DFT results

r2SCAN+U run on CoMn₂O₅ (Pm, no. 6) finished: highest magnetic moment on any atom = 2.67 Bohr magnetons, magnetic polarization J = 0.00 T, energetic preference for ferromagnetism over the lowest-lying alternative ordering = -39 meV per magnetic atom
r²SCAN run on V2Fe2C (P4/nmm) finished: highest magnetic moment on any atom = 2.65 Bohr magnetons, magnetic polarization J = 0.69 T, Fermi-level spin polarization magnitude = 47 %